Relaxed structures from a DFT study of these cases:
- the reaction In(tfac)2* + F* + Htfac(g) → In(tfac)3* + HF(g) (tfac = trifluoroacetylacetonate) at a top In atom (originally bonded to 6 F) on InF3(01-12)
- the reaction In(tfac)3* → In vacancy + In(tfac)3(g) (tfac = trifluoroacetylacetonate) at a top In atom (originally bonded to 6 F) on InF3(01-12)
- the reaction In* + 3 F* → In vacancy + InF3(g) at a top In atom (originally bonded to 6 F) on InF3(01-12)
- the reaction In* + 3 F* + 3 Htfac(g) → In vacancy + In(tfac)3(g) + 3 HF(g) (tfac = trifluoroacetylacetonate) at a top In atom (originally bonded to 6 F) on InF3(01-12)
- the vacancy left by removing a top In atom (originally bonded to 6 F) and 3 F on InF3(01-12)
- the etch reaction InF3(s) + 3 Htfac(g) → In(tfac)3(g) + 3 HF(g) (tfac = trifluoroacetylacetonate) of bulk InF3 (R-3c)
- a top In atom (originally bonded to 6 F) carrying 2 tfac (the surface has 2 F fewer; tfac = trifluoroacetylacetonate) on InF3(01-12)
- a top In atom (originally bonded to 6 F) carrying 3 tfac (the surface has 3 F fewer; tfac = trifluoroacetylacetonate) on InF3(01-12)

They can include metastable forms and reference structures, such as a clean host or a free molecule. Learned potentials proposed many of the starting structures, and made any amorphous part.

A slab (C15F78H12In24O6), relaxed in r2SCAN+rVV10 with the first 24 atoms held:
135
Lattice="11.4597 0 0 5.7299 10.2496 0 0 0 30" pbc="T T F"
F 4.925 1.24 6.003
F 10.655 1.24 6.003
F 7.801 6.435 6
F 13.531 6.436 6
F 10.554 8.828 6.565
F 16.284 8.828 6.565
F 7.689 9.105 6.56
F 13.419 9.105 6.56
F 5.389 3.709 6.727
F 11.118 3.709 6.727
F 2.524 3.971 6.723
F 8.254 3.971 6.723
In 0.406 0.037 7.272
In 6.136 0.037 7.272
F 1.966 1.437 7.312
F 7.696 1.437 7.312
In 3.796 2.465 7.317
In 9.526 2.465 7.317
In 6.662 5.218 7.319
In 12.392 5.218 7.319
F 4.825 6.239 7.313
F 10.555 6.239 7.314
In 9 7.645 7.278
In 14.73 7.645 7.277
F 4.696 0.978 8.475
F 10.54 1.034 8.507
F 7.581 6.698 8.468
F 13.257 6.742 8.456
F 9.554 8.414 9.137
F 6.745 9.437 9.066
F 12.506 9.599 9.112
F 9.419 3.309 9.209
F 3.746 3.408 9.159
F 12.387 4.317 9.183
F 6.574 4.371 9.228
F 15.372 8.305 9.167
F 8.761 0.908 10.542
F 2.869 0.972 10.485
F 5.953 1.825 10.609
F 14.537 5.926 10.618
F 5.866 6.833 10.643
F 11.541 6.832 10.589
F 11.709 1.801 10.777
F 8.696 6.066 10.752
In 6.868 10.238 10.944
In 4.078 2.593 11.035
In 6.952 0.062 11.078
In 12.663 5.144 11.09
In 9.781 7.772 11.117
In 9.797 2.592 11.166
In 6.903 5.116 11.164
In 15.499 7.662 11.206
F 10.758 4.392 11.399
F 13.647 8.523 11.469
F 10.815 9.524 11.457
F 2.307 3.47 11.648
F 16.6 9.408 11.593
F 7.996 3.434 11.708
F 5.11 4.235 11.715
F 8.008 8.763 11.723
F 4.202 1.562 12.84
F 13.069 6.002 12.937
F 7.238 0.791 12.988
F 10.159 1.705 12.998
F 7.171 5.649 13.142
F 4.509 6.882 13.074
F 9.889 7.355 13.116
F 11.806 3.724 13.61
F 14.928 9.109 13.746
F 11.852 8.842 14.164
F 5.829 3.433 14.517
F 3.023 3.569 14.569
F 9.175 3.792 14.645
F 1.081 1.229 14.667
F 6.194 8.885 14.734
In 4.367 1.955 14.822
In 12.945 5.023 14.774
F 9.141 10 14.828
In 13.383 10.066 14.811
In 10.744 2.425 14.904
In 7.365 4.843 15.035
In 4.464 7.718 15.027
In 10.116 7.999 15.079
F 8.782 6.374 15.309
F 8.983 1.269 15.406
F 11.532 6.418 15.385
F 14.488 6.208 15.482
F 6.046 0.967 15.558
F 5.803 6.229 15.593
F 11.969 3.771 16.133
F 14.411 8.786 16.144
In 7.183 10.074 16.193
O 3.254 1.655 16.603
H 4.038 4.244 16.595
O 8.505 8.408 16.718
O 11.191 1.25 16.763
O 11.198 8.819 16.754
F 7.378 4.064 16.867
O 5.515 8.803 17.202
H 5.353 3.28 17.264
C 4.325 3.623 17.45
H 9.019 2.823 17.489
C 3.412 2.462 17.602
C 10.469 1.308 17.831
H 6.679 6.998 17.835
C 8.686 7.709 17.792
H 7.931 5.779 17.935
C 11.044 8.339 17.913
H 10.586 3.412 18.042
C 9.854 2.613 18.174
C 16.342 9.155 18.245
O 1.819 0.082 18.348
H 4.346 4.248 18.339
C 7.645 6.784 18.273
F 13.113 7.346 18.3
F 4.293 6.871 18.542
C 9.917 7.747 18.456
C 10.249 0.183 18.629
F 12.976 9.504 18.579
C 12.328 8.343 18.734
C 2.798 2.211 18.826
C 2.115 1.036 19.11
H 9.457 2.618 19.187
C 4.529 8.007 19.211
H 7.604 6.759 19.359
H 10.006 7.246 19.408
H 9.69 0.306 19.543
H 2.96 2.913 19.63
F 5.564 7.78 20.043
F 12.115 8.161 20.046
F 14.937 8.274 19.992
C 1.664 0.869 20.577
F 12.035 1.636 20.805
F 7.079 9.86 20.859
F 2.614 1.266 21.438

A slab (C15F78H12In24O6), relaxed in r2SCAN+rVV10 with the first 24 atoms held:
135
Lattice="11.4597 0 0 5.7299 10.2496 0 0 0 30" pbc="T T F"
F 4.925 1.24 6.003
F 10.655 1.24 6.003
F 7.801 6.435 6
F 13.531 6.436 6
F 10.554 8.828 6.565
F 16.284 8.828 6.565
F 7.689 9.105 6.56
F 13.419 9.105 6.56
F 5.389 3.709 6.727
F 11.118 3.709 6.727
F 2.524 3.971 6.723
F 8.254 3.971 6.723
In 0.406 0.037 7.272
In 6.136 0.037 7.272
F 1.966 1.437 7.312
F 7.696 1.437 7.312
In 3.796 2.465 7.317
In 9.526 2.465 7.317
In 6.662 5.218 7.319
In 12.392 5.218 7.319
F 4.825 6.239 7.313
F 10.555 6.239 7.314
In 9 7.645 7.278
In 14.73 7.645 7.277
F 4.696 0.979 8.476
F 10.539 1.034 8.506
F 7.579 6.7 8.467
F 13.256 6.743 8.455
F 9.556 8.415 9.136
F 6.747 9.44 9.066
F 12.506 9.596 9.112
F 9.419 3.313 9.206
F 3.746 3.411 9.157
F 12.387 4.32 9.185
F 6.574 4.37 9.226
F 15.37 8.3 9.171
F 8.758 0.909 10.535
F 2.87 0.972 10.484
F 5.953 1.825 10.607
F 14.535 5.927 10.623
F 5.867 6.833 10.648
F 11.545 6.833 10.592
F 8.698 6.064 10.745
F 11.712 1.802 10.772
In 6.87 10.238 10.946
In 4.079 2.594 11.031
In 6.952 0.06 11.075
In 12.663 5.143 11.096
In 9.782 7.77 11.114
In 9.798 2.591 11.16
In 6.905 5.115 11.162
In 15.5 7.661 11.215
F 10.757 4.392 11.399
F 13.652 8.529 11.485
F 10.815 9.523 11.456
F 16.598 9.411 11.588
F 7.997 3.433 11.705
F 2.309 3.469 11.651
F 5.112 4.235 11.713
F 8.011 8.762 11.723
F 4.2 1.559 12.837
F 13.072 6.003 12.942
F 7.236 0.793 12.984
F 10.164 1.702 12.989
F 7.176 5.651 13.137
F 4.503 6.891 13.087
F 9.891 7.343 13.112
F 11.812 3.733 13.608
F 14.952 9.127 13.763
F 11.846 8.844 14.159
F 5.832 3.428 14.504
F 1.081 1.23 14.642
F 3.026 3.566 14.58
F 9.175 3.786 14.624
F 6.217 8.871 14.7
In 4.369 1.954 14.816
In 12.953 5.026 14.78
F 9.13 9.987 14.813
In 13.382 10.067 14.805
In 10.745 2.426 14.892
In 7.367 4.836 15.026
In 4.473 7.726 15.049
In 10.116 7.988 15.072
F 8.799 6.352 15.309
F 8.979 1.273 15.401
F 11.544 6.423 15.395
F 14.502 6.201 15.491
F 6.042 0.965 15.556
F 5.811 6.221 15.588
F 11.968 3.767 16.13
F 14.375 8.776 16.141
In 7.191 10.065 16.156
O 3.247 1.629 16.59
H 4.059 4.208 16.626
O 11.191 1.234 16.739
O 8.49 8.389 16.699
O 11.173 8.828 16.751
F 7.387 4.045 16.854
O 5.476 8.777 17.14
H 5.372 3.206 17.253
H 9.025 2.812 17.486
C 4.353 3.564 17.462
C 3.424 2.414 17.604
C 10.467 1.285 17.804
H 6.667 6.974 17.812
C 8.668 7.701 17.78
H 7.928 5.765 17.915
C 11.017 8.351 17.911
H 10.601 3.386 18.035
C 9.863 2.591 18.164
C 16.311 9.125 18.192
O 1.79 0.05 18.32
C 7.633 6.767 18.255
F 13.093 7.373 18.267
H 4.399 4.169 18.364
F 4.26 6.841 18.49
C 9.892 7.759 18.455
C 10.234 0.151 18.589
F 12.939 9.525 18.585
C 12.304 8.355 18.725
C 2.816 2.149 18.828
C 2.11 0.984 19.095
H 9.474 2.588 19.179
C 4.501 7.976 19.159
H 7.588 6.74 19.341
H 9.979 7.265 19.411
H 9.68 0.272 19.507
H 2.998 2.831 19.644
F 14.915 8.246 19.946
F 5.539 7.748 19.986
F 12.104 8.147 20.035
C 1.65 0.805 20.558
F 11.996 1.54 20.774
F 7.097 9.786 20.835
F 2.576 1.228 21.431

A slab (C15F78H12In24O6), relaxed in r2SCAN+rVV10 with the first 24 atoms held:
135
Lattice="11.4597 0 0 5.7299 10.2496 0 0 0 30" pbc="T T F"
F 4.925 1.24 6.003
F 10.655 1.24 6.003
F 7.801 6.435 6
F 13.531 6.436 6
F 10.554 8.828 6.565
F 16.284 8.828 6.565
F 7.689 9.105 6.56
F 13.419 9.105 6.56
F 5.389 3.709 6.727
F 11.118 3.709 6.727
F 2.524 3.971 6.723
F 8.254 3.971 6.723
In 0.406 0.037 7.272
In 6.136 0.037 7.272
F 1.966 1.437 7.312
F 7.696 1.437 7.312
In 3.796 2.465 7.317
In 9.526 2.465 7.317
In 6.662 5.218 7.319
In 12.392 5.218 7.319
F 4.825 6.239 7.313
F 10.555 6.239 7.314
In 9 7.645 7.278
In 14.73 7.645 7.277
F 7.529 6.747 8.444
F 13.247 6.762 8.443
F 4.698 0.961 8.474
F 10.522 1.024 8.501
F 9.559 8.41 9.14
F 15.376 8.367 9.13
F 6.764 9.498 9.099
F 12.497 9.59 9.126
F 3.691 3.281 9.223
F 9.462 3.325 9.2
F 6.626 4.345 9.201
F 12.368 4.32 9.182
F 8.729 0.918 10.52
F 14.494 5.937 10.543
F 11.57 6.842 10.547
F 8.747 6.021 10.604
F 5.9 6.868 10.58
F 5.913 1.797 10.712
F 2.92 0.902 10.754
F 11.723 1.738 10.789
In 6.88 10.176 11.031
In 6.941 0.033 11.093
In 9.82 2.571 11.135
In 6.937 5.139 11.12
In 12.65 5.149 11.088
In 15.509 7.64 11.1
In 9.79 7.718 11.108
In 4.068 2.6 11.176
F 10.774 4.37 11.448
F 5.057 4.376 11.511
F 13.713 8.546 11.532
F 10.828 9.456 11.536
F 2.285 3.502 11.692
F 8.051 3.483 11.672
F 8.003 8.641 11.731
F 16.583 9.367 11.653
F 12.991 6.031 12.943
F 7.301 0.749 12.99
F 10.131 1.752 12.999
F 7.345 5.901 13.007
F 4.386 6.783 12.952
F 4.203 1.869 13.127
F 9.977 7.093 13.062
F 6.297 3.554 13.647
F 11.904 3.655 13.643
F 14.869 9.047 14.084
F 11.824 8.773 14.205
F 3.377 4.144 14.495
F 6.262 8.548 14.464
F 0.92 0.995 14.582
F 9.306 3.885 14.713
In 7.477 4.855 14.81
In 12.968 5.046 14.772
F 8.758 9.395 14.839
In 10.791 2.378 14.924
In 4.878 2.725 14.919
In 4.517 7.515 14.893
In 13.271 10.152 14.882
In 10.148 7.836 15
F 5.867 1.003 15.417
F 8.989 1.342 15.39
F 5.714 5.908 15.363
F 11.476 6.283 15.491
F 8.706 6.371 15.452
F 14.28 6.504 15.567
In 7.036 9.737 16.019
F 6.469 3.575 16.14
F 12.169 3.647 16.111
O 3.582 2.208 16.512
F 13.528 9.207 16.608
O 4.968 8.731 16.675
O 11.224 1.122 16.783
O 10.496 8.816 16.822
H 4.418 4.651 16.885
O 7.524 7.9 17.105
F 9.68 3.239 17.41
C 3.369 2.877 17.567
C 3.772 4.31 17.69
H 2.861 4.915 17.703
O 2.199 0.155 17.825
C 10.471 1.048 17.814
H 14.261 7.489 17.771
C 15.812 8.892 17.789
F 6.745 5.538 18.034
C 8.159 7.437 18.097
C 10.383 8.582 18.056
C 10.059 2.406 18.399
H 4.353 6.868 18.356
C 15.132 7.718 18.388
C 15.756 10.149 18.421
H 12.355 9.242 18.468
H 4.278 4.476 18.642
C 9.4 7.741 18.622
C 2.282 1.01 18.748
C 2.747 2.303 18.694
C 7.35 6.387 18.881
C 11.372 9.268 18.94
H 5.347 0.072 18.996
F 11.094 2.977 19.032
F 9.048 2.312 19.264
H 15.191 10.23 19.336
H 14.817 7.907 19.412
H 2.676 2.905 19.588
F 6.379 6.972 19.616
H 9.61 7.35 19.608
F 8.089 5.652 19.723
H 11.379 8.864 19.95
F 6.837 9.671 20.092
C 1.929 0.471 20.151
F 3.058 0.063 20.771
F 1.358 1.4 20.933

A slab (C15F78H12In24O6), relaxed in r2SCAN+rVV10 with the first 24 atoms held:
135
Lattice="11.4597 0 0 5.7299 10.2496 0 0 0 30" pbc="T T F"
F 4.925 1.24 6.003
F 10.655 1.24 6.003
F 7.801 6.435 6
F 13.531 6.436 6
F 10.554 8.828 6.565
F 16.284 8.828 6.565
F 7.689 9.105 6.56
F 13.419 9.105 6.56
F 5.389 3.709 6.727
F 11.118 3.709 6.727
F 2.524 3.971 6.723
F 8.254 3.971 6.723
In 0.406 0.037 7.272
In 6.136 0.037 7.272
F 1.966 1.437 7.312
F 7.696 1.437 7.312
In 3.796 2.465 7.317
In 9.526 2.465 7.317
In 6.662 5.218 7.319
In 12.392 5.218 7.319
F 4.825 6.239 7.313
F 10.555 6.239 7.314
In 9 7.645 7.278
In 14.73 7.645 7.277
F 4.717 0.975 8.48
F 10.511 1.084 8.509
F 7.57 6.703 8.464
F 13.262 6.749 8.452
F 9.534 3.523 9.093
F 6.653 4.237 9.135
F 9.618 8.352 9.143
F 15.368 8.392 9.105
F 12.456 9.508 9.11
F 3.668 3.252 9.238
F 12.322 4.353 9.222
F 6.737 9.675 9.202
F 8.626 0.948 10.267
F 5.887 6.743 10.413
F 14.495 5.863 10.545
F 8.847 5.936 10.6
F 5.948 1.726 10.728
F 11.798 1.784 10.67
F 11.583 6.737 10.705
F 2.982 0.831 10.818
In 9.85 2.525 10.856
In 6.983 5.085 11.009
In 15.55 7.564 11.014
In 9.792 7.694 11.127
In 12.714 10.211 11.065
In 4.109 2.536 11.173
In 12.691 5.057 11.173
In 1.163 0.008 11.286
F 8.108 3.421 11.492
F 5.116 4.309 11.465
F 13.782 8.49 11.527
F 16.609 9.246 11.6
F 10.888 9.385 11.569
F 10.929 4.095 11.716
F 7.979 8.559 11.656
F 2.326 3.404 11.76
F 10.026 1.338 12.542
F 4.519 6.668 12.838
F 7.39 5.847 12.891
F 7.398 0.569 12.99
F 4.274 1.776 13.122
F 13.126 5.813 13.073
F 9.95 7.086 13.106
F 0.997 0.688 13.484
F 6.454 3.374 13.491
F 9.411 3.564 13.95
F 6.646 8.423 14.14
F 15.221 9.023 14.066
F 12.301 3.423 14.173
F 12.018 8.57 14.232
In 10.817 2.049 14.269
F 3.804 4.169 14.508
In 7.735 4.643 14.548
F 9.22 9.516 14.577
In 4.91 7.425 14.704
In 5.115 2.564 14.857
In 13.466 9.928 14.859
In 13.381 5.049 15
In 10.299 7.664 15.065
F 9.138 1.26 15.219
F 6.132 5.877 15.292
F 6.129 0.867 15.428
F 9.217 5.76 15.359
F 11.754 6.223 15.537
F 14.712 6.596 15.573
In 7.434 9.728 15.55
O 11.718 1.115 16.024
F 6.785 3.451 15.984
O 3.731 1.941 16.346
O 8.4 7.829 16.376
F 10.589 3.418 16.47
O 5.544 8.683 16.456
F 14.027 9.17 16.602
F 13.362 4.17 16.772
H 4.545 4.369 16.921
O 11.013 8.637 16.855
C 11.008 1.18 17.123
C 3.66 2.495 17.489
C 10.584 2.595 17.543
H 6.446 6.658 17.532
C 16.368 9.04 17.508
C 8.485 7.305 17.551
O 7.942 10.088 17.568
H 7.637 5.393 17.731
C 4.445 3.729 17.797
H 15.353 7.187 17.755
C 10.59 0.15 17.904
F 9.346 2.608 18.046
C 7.382 6.419 18.022
C 10.717 8.212 18.001
H 5.447 3.43 18.12
C 9.589 7.493 18.383
C 15.723 8.015 18.357
C 2.373 0.653 18.524
F 11.403 3.098 18.462
C 2.959 1.892 18.556
H 3.966 4.295 18.594
H 10.019 0.39 18.789
H 14.906 8.444 18.926
F 12.344 9.688 18.908
F 12.733 7.553 19.024
H 7.285 6.441 19.106
H 5.023 7.647 19.056
C 11.775 8.496 19.079
H 9.547 7.097 19.387
H 2.956 2.414 19.503
F 6.996 9.185 19.773
C 1.9 0.113 19.892
F 11.257 8.463 20.32
F 1.056 0.966 20.499
F 8.671 10.173 20.719

A slab (C15F78H12In24O6), relaxed in r2SCAN+rVV10 with the first 24 atoms held:
135
Lattice="11.4597 0 0 5.7299 10.2496 0 0 0 30" pbc="T T F"
F 4.925 1.24 6.003
F 10.655 1.24 6.003
F 7.801 6.435 6
F 13.531 6.436 6
F 10.554 8.828 6.565
F 16.284 8.828 6.565
F 7.689 9.105 6.56
F 13.419 9.105 6.56
F 5.389 3.709 6.727
F 11.118 3.709 6.727
F 2.524 3.971 6.723
F 8.254 3.971 6.723
In 0.406 0.037 7.272
In 6.136 0.037 7.272
F 1.966 1.437 7.312
F 7.696 1.437 7.312
In 3.796 2.465 7.317
In 9.526 2.465 7.317
In 6.662 5.218 7.319
In 12.392 5.218 7.319
F 4.825 6.239 7.313
F 10.555 6.239 7.314
In 9 7.645 7.278
In 14.73 7.645 7.277
F 4.702 0.972 8.474
F 10.468 1.038 8.48
F 7.58 6.697 8.471
F 13.296 6.697 8.474
F 9.509 3.527 9.102
F 15.385 8.324 9.13
F 9.612 8.351 9.146
F 12.464 9.497 9.098
F 3.721 3.332 9.214
F 6.611 4.315 9.197
F 12.354 4.259 9.164
F 6.745 9.667 9.189
F 8.643 0.969 10.254
F 11.559 6.71 10.544
F 5.979 1.748 10.626
F 11.745 1.815 10.565
F 14.589 5.854 10.565
F 5.935 6.759 10.564
F 2.965 0.913 10.7
F 8.837 5.947 10.697
In 9.834 2.564 10.886
In 12.715 5.073 11.033
In 12.734 10.24 11.04
In 4.142 2.56 11.112
In 7 5.078 11.114
In 15.578 7.585 11.095
In 9.82 7.711 11.135
In 1.166 0.067 11.244
F 13.786 8.504 11.522
F 8.068 3.378 11.586
F 16.601 9.304 11.581
F 10.917 9.405 11.557
F 10.996 4.111 11.706
F 5.198 4.239 11.702
F 8.034 8.635 11.68
F 2.393 3.495 11.781
F 9.887 1.455 12.605
F 13.138 5.963 12.88
F 7.352 0.549 12.986
F 4.427 1.728 12.982
F 4.546 6.773 12.988
F 10.256 7.058 13.048
F 7.39 5.634 13.074
F 0.888 0.932 13.168
F 9.59 3.757 14.062
F 15.357 9.108 14.147
In 10.879 2.108 14.274
F 12.423 3.498 14.328
F 12.419 8.323 14.326
F 6.39 3.192 14.378
F 6.748 8.693 14.37
In 13.547 5.184 14.704
F 9.384 9.221 14.762
In 13.582 10.004 14.847
F 3.719 3.998 14.863
In 7.835 4.636 14.857
In 5.077 7.556 14.857
In 4.712 2.124 14.987
In 10.611 7.585 15.05
F 2.78 1.354 15.12
F 9.117 1.397 15.192
F 5.978 0.527 15.356
F 9.148 6.169 15.368
F 6.192 5.952 15.452
F 14.777 6.61 15.541
F 11.894 5.934 15.584
In 7.678 9.84 15.864
O 11.706 1.083 15.996
F 10.689 3.497 16.519
O 5.482 8.788 16.636
F 7.911 3.888 16.688
F 13.992 9.325 16.669
O 8.215 8.063 16.929
O 11.029 8.202 17.023
O 4.535 2.095 17.085
C 11.145 1.285 17.165
H 7.049 2.263 17.599
C 11.117 2.755 17.567
C 16.316 9.212 17.658
O 2.28 0.492 17.764
H 6.962 0.494 17.818
F 12.356 3.184 17.858
H 6.24 6.795 17.928
C 8.33 7.231 17.866
C 10.638 0.344 17.998
C 5.105 1.462 18.021
H 7.326 5.398 17.95
H 15.341 7.363 18.039
C 10.774 7.514 18.069
C 6.583 1.462 18.173
F 12.99 6.698 18.24
C 7.173 6.418 18.327
C 9.58 6.996 18.501
F 10.332 3.01 18.606
C 15.63 8.268 18.566
C 3.009 0.395 18.801
H 10.198 0.663 18.931
C 12.011 7.289 18.942
C 4.321 0.763 18.982
H 14.755 8.729 19.012
H 6.855 1.533 19.228
H 7.147 6.367 19.416
H 9.585 6.358 19.372
H 4.874 8.011 19.366
F 12.477 8.476 19.384
F 7.191 9.066 19.707
H 4.8 0.479 19.908
F 11.779 6.529 20.022
C 7.971 10.122 20.024
F 1.415 0.839 20.473
F 8.751 9.748 21.044

A slab (C15F78H12In24O6), relaxed in r2SCAN+rVV10 with the first 24 atoms held:
135
Lattice="11.4597 0 0 5.7299 10.2496 0 0 0 30" pbc="T T F"
F 4.925 1.24 6.003
F 10.655 1.24 6.003
F 7.801 6.435 6
F 13.531 6.436 6
F 10.554 8.828 6.565
F 16.284 8.828 6.565
F 7.689 9.105 6.56
F 13.419 9.105 6.56
F 5.389 3.709 6.727
F 11.118 3.709 6.727
F 2.524 3.971 6.723
F 8.254 3.971 6.723
In 0.406 0.037 7.272
In 6.136 0.037 7.272
F 1.966 1.437 7.312
F 7.696 1.437 7.312
In 3.796 2.465 7.317
In 9.526 2.465 7.317
In 6.662 5.218 7.319
In 12.392 5.218 7.319
F 4.825 6.239 7.313
F 10.555 6.239 7.314
In 9 7.645 7.278
In 14.73 7.645 7.277
F 4.708 0.977 8.476
F 10.472 1.043 8.482
F 7.582 6.694 8.472
F 13.295 6.692 8.476
F 9.512 3.544 9.093
F 15.381 8.311 9.136
F 9.607 8.352 9.148
F 12.471 9.501 9.096
F 3.719 3.334 9.214
F 6.609 4.32 9.201
F 12.347 4.255 9.163
F 6.753 9.663 9.18
F 8.638 0.994 10.244
F 11.551 6.715 10.547
F 5.982 1.765 10.633
F 11.751 1.829 10.557
F 14.601 5.862 10.566
F 5.939 6.77 10.577
F 2.967 0.923 10.694
F 8.836 5.959 10.711
In 9.844 2.582 10.872
In 7.009 0.003 11.034
In 12.72 5.083 11.019
In 4.142 2.568 11.117
In 6.999 5.084 11.118
In 15.582 7.593 11.12
In 9.818 7.725 11.144
In 1.167 0.07 11.225
F 13.786 8.518 11.527
F 16.579 9.343 11.543
F 10.914 9.428 11.535
F 8.087 3.397 11.595
F 11.006 4.117 11.721
F 5.197 4.244 11.712
F 8.027 8.644 11.686
F 2.392 3.505 11.783
F 9.857 1.492 12.602
F 13.158 5.981 12.851
F 7.332 0.55 12.987
F 4.419 1.732 12.989
F 4.582 6.843 13.025
F 0.875 0.917 13.143
F 7.383 5.61 13.084
F 10.241 7.128 13.072
F 9.653 3.786 14.223
F 15.388 9.17 14.155
In 10.888 2.076 14.262
F 12.458 3.435 14.361
F 12.414 8.319 14.37
F 6.4 3.188 14.464
F 6.754 8.705 14.516
In 13.536 5.167 14.666
F 3.719 3.996 14.831
In 13.577 10.013 14.846
In 7.818 4.668 14.888
In 5.036 7.607 14.948
In 4.687 2.111 14.997
F 9.414 9.247 14.952
In 10.61 7.579 15.1
F 2.758 1.335 15.169
F 9.096 1.414 15.187
F 9.004 6.305 15.345
F 5.977 0.529 15.377
F 11.765 5.797 15.399
F 6.15 5.974 15.476
F 14.716 6.625 15.488
O 11.671 1.103 16.011
In 7.665 9.849 16.024
F 14.039 9.283 16.632
F 8.037 3.95 16.726
O 5.466 8.819 16.77
H 11.675 3.48 16.919
C 11.105 1.44 17.146
O 4.547 2.156 17.089
H 9.918 3.199 17.054
O 11.152 7.828 17.125
O 8.352 8.167 17.157
C 10.91 2.882 17.417
H 7.083 2.215 17.481
C 16.302 9.387 17.729
H 6.954 0.473 17.87
O 2.263 0.625 17.863
F 12.895 5.856 17.913
H 6.208 6.937 17.9
C 8.338 7.171 17.928
C 10.627 0.487 18.03
C 5.126 1.522 18.02
C 10.804 6.996 18.034
C 6.609 1.481 18.132
H 7.155 5.44 18.053
F 15.186 7.34 18.186
C 7.083 6.491 18.35
C 9.548 6.628 18.439
H 10.93 3.082 18.487
C 15.548 8.497 18.729
C 11.993 6.365 18.774
C 3.026 0.529 18.881
H 10.157 0.829 18.94
C 4.352 0.866 19.015
H 6.909 1.649 19.169
H 9.458 5.845 19.177
F 14.488 9.114 19.247
H 7 6.522 19.438
F 12.613 7.286 19.52
F 11.634 5.361 19.597
F 4.916 8.219 19.763
H 4.848 0.592 19.934
F 7.481 9.044 19.889
C 8.03 10.248 20.126
F 1.295 0.836 20.446
F 8.814 10.127 21.203

A slab (C15F78H12In24O6), relaxed in r2SCAN+rVV10 with the first 24 atoms held:
135
Lattice="11.4597 0 0 5.7299 10.2496 0 0 0 30" pbc="T T F"
F 4.925 1.24 6.003
F 10.655 1.24 6.003
F 7.801 6.435 6
F 13.531 6.436 6
F 10.554 8.828 6.565
F 16.284 8.828 6.565
F 7.689 9.105 6.56
F 13.419 9.105 6.56
F 5.389 3.709 6.727
F 11.118 3.709 6.727
F 2.524 3.971 6.723
F 8.254 3.971 6.723
In 0.406 0.037 7.272
In 6.136 0.037 7.272
F 1.966 1.437 7.312
F 7.696 1.437 7.312
In 3.796 2.465 7.317
In 9.526 2.465 7.317
In 6.662 5.218 7.319
In 12.392 5.218 7.319
F 4.825 6.239 7.313
F 10.555 6.239 7.314
In 9 7.645 7.278
In 14.73 7.645 7.277
F 4.682 0.963 8.468
F 10.554 1.038 8.512
F 7.58 6.702 8.466
F 13.262 6.74 8.457
F 15.377 8.334 9.149
F 9.549 8.423 9.133
F 6.744 9.423 9.06
F 12.505 9.609 9.117
F 9.417 3.272 9.233
F 3.741 3.39 9.169
F 12.374 4.302 9.174
F 6.572 4.38 9.231
F 2.87 0.967 10.517
F 8.766 0.887 10.589
F 5.942 1.824 10.596
F 14.528 5.924 10.599
F 5.86 6.84 10.636
F 11.529 6.815 10.553
F 8.691 6.052 10.744
F 11.686 1.773 10.853
In 6.87 10.22 10.933
In 6.934 0.064 11.089
In 4.075 2.599 11.062
In 12.657 5.139 11.071
In 9.779 7.761 11.102
In 9.782 2.584 11.221
In 6.896 5.122 11.174
In 15.482 7.671 11.163
F 10.763 4.377 11.432
F 13.621 8.506 11.432
F 10.801 9.516 11.469
F 2.288 3.466 11.644
F 16.611 9.385 11.615
F 7.976 3.437 11.722
F 5.098 4.26 11.712
F 7.999 8.739 11.719
F 4.251 1.652 12.886
F 13.032 5.932 12.944
F 7.18 0.802 13
F 4.45 6.858 13.026
F 10.053 1.733 13.091
F 9.886 7.308 13.084
F 7.141 5.649 13.162
F 11.762 3.588 13.659
F 14.855 9.112 13.7
F 11.93 8.757 14.151
F 2.961 3.506 14.627
F 5.829 3.423 14.658
F 9.397 10.044 14.745
F 9.135 3.911 14.785
In 12.854 4.947 14.778
In 13.351 10.084 14.818
In 4.35 1.904 14.918
F 0.936 1.17 15.037
In 10.632 2.444 15.032
In 15.73 7.651 14.958
In 10.113 8.048 15.016
In 7.305 4.945 15.099
F 5.88 8.925 15.205
F 11.368 6.316 15.271
F 8.562 6.672 15.338
F 8.883 1.317 15.458
F 14.348 6.174 15.483
F 5.645 6.233 15.576
F 6.056 0.93 15.653
F 14.385 8.798 16.141
F 11.886 3.78 16.202
H 4.115 4.285 16.519
In 6.773 10.14 16.693
O 3.297 1.724 16.768
O 11.162 8.644 16.763
O 10.901 1.418 17.041
F 7.34 4.382 16.996
O 8.379 8.722 16.953
H 5.389 3.398 17.346
C 4.359 3.763 17.448
H 8.853 3.182 17.603
C 3.429 2.626 17.676
H 6.576 6.985 17.729
C 10.992 7.988 17.836
F 13.001 6.763 17.914
C 8.532 7.82 17.858
O 5.288 9.029 17.865
C 10.188 1.602 18.104
H 10.442 3.697 18.158
C 9.651 2.962 18.326
H 4.342 4.484 18.262
C 9.812 7.492 18.346
C 7.377 7.106 18.454
C 12.303 7.703 18.571
F 13.04 8.819 18.62
O 1.629 0.443 18.69
H 7.685 6.13 18.82
C 16.063 9.507 18.811
C 2.76 2.542 18.904
C 9.924 0.569 19.005
H 9.863 6.822 19.192
C 1.975 1.482 19.315
H 9.232 3.074 19.324
H 6.994 7.692 19.292
F 15.371 7.3 19.368
H 2.931 3.338 19.615
F 12.122 7.269 19.827
H 9.349 0.801 19.887
C 15.713 8.477 19.904
F 5.341 8.265 20.676
F 14.732 8.874 20.719
C 1.427 1.574 20.756
F 11.835 2.423 20.785
F 1.011 0.392 21.203
F 2.341 2.047 21.615
